Calculated properties

Sn2Te5 (space group C2/m, monoclinic), (010) surface plane, 4.3 Å film; WC; theoretical band gap 1.1 eV
Ca2PtAu (space group P4/mmm, tetragonal); DFT-PBEsol; lowest zone-center optical phonon frequency (negative if imaginary) 62.30 cm^-1
barium titanate (space group C2/m, monoclinic), (001) surface plane, 6.0 Å film; HISS+SOC; ionisation energy 7.1 eV
copper sulfate (space group P2_1/m, monoclinic), two-dimensional (2D) nanosheet, 2 layers; HISS (remark: not the ground state); net magnetization 0.2 μ_B/atom
CaRuCoSi2 (space group I-4m2), (100) surface, 8.0 Å film; WC; vacuum work function 3.9 eV
copper germanium sulfide (space group Imm2, orthorhombic), Si_S (next to 2 Cu and 2 Ge), 1 in 15; DFT-PBEsol; DOS near EF (about ±0.4 eV) 0.243 states/eV per atom
Mg3IrCu (space group Cmcm, orthorhombic), (001) surface plane, 8.9 Å film; PET-OMat-S (machine-learned potential); E_surf 1.0 J m⁻²
Pb5SnS5Se (space group P3m1, trigonal), Te_Se, 1 in 4; rev-vdW-DF2; theoretical maximum bandgap in the neighbourhood of the Fermi energy 0.302 eV; theoretical highest occupied to lowest unoccupied eigenvalue gap 0.302 eV
CuSn2 (space group Fm-3m, cubic); HSEsol (remark: doubtful); DOS near EF (about ±0.2 eV) 0.425 states/eV per atom; average Fermi velocity 12.56 10⁵ m/s
fluorite-type PtSn2, W_Sn, 1 in 16; DFT (LDA); DOS near EF (about ±0.4 eV) 0.439 states/eV per atom
Na3MoO3F3 (space group R3, rhombohedral), neutral V_F, 30-atom cell; DFT-r2SCAN; cell spin magnetic moment 1 Bohr magnetons
NbCrGaC (space group P6_3mc, hexagonal), (11-20) surface plane, 7.5 Å film; DFT-r2SCAN (remark: doubtful: the cells may be in different spin or electronic states, so their differences needn't come from the stated change); E_surf 2.1 J m⁻²